Benchmark for Chevrel phase MgMo6S8

Band gap
- lab: 0 eV (Chevrel, a metal, no gap)
- calculated, HSE06: 0.00 eV
- calculated, r2SCAN: 0.00 eV
- calculated, PBE: 0.00 eV